neodymium disulfide (P2<sub>1</sub>/c, monoclinic) / r²SCAN / electron effective mass: 0.38 m_e
C<sub>9</sub>H<sub>12</sub>N<sub>8</sub> (P-1, triclinic) / r²SCAN+rVV10 / electron mass (at 10° from the normal to the ac plane): 2.7 m_e / electron mass (at 10° from a): 6.7 m_e